| Formula | Space group | Case | Method | Energy relative to the unstrained cell [meV/atom] | Mean in-plane stress, positive in tension [GPa] |
|---|---|---|---|---|---|
| monoclinic ordered Al0.25Ga0.75P0.5Sb0.5 | C2, No. 5 | (100)-plane biaxial strain: -3% | LDA | 16.04 | -3.785 |
| orthorhombic ordered In0.2Al0.8Sb0.2As0.8 | Imm2, No. 44 | (001)-plane biaxial strain: +0.5% | PET-OMat-S (machine-learned potential) | 0.352 | 0.434 |